DFT results

## 4H-SiC, vanadium at the silicon position adjacent to gallium at the silicon position, 4H polytype, charge 0, on the Si site with 4 C at 1.89 to 1.90 Å and the Si site with 4 C at 1.88 to 1.89 Å, atom: V with 4 C at 1.87 to 1.94 Å, part of the defect
HSE06 ΔSCF on r²SCAN geometries results
remark: such values missed their lab check, which had only other elements
V 2p CLS vs. substitutional vanadium (V) on the Si site in charge state +1: -0.52 eV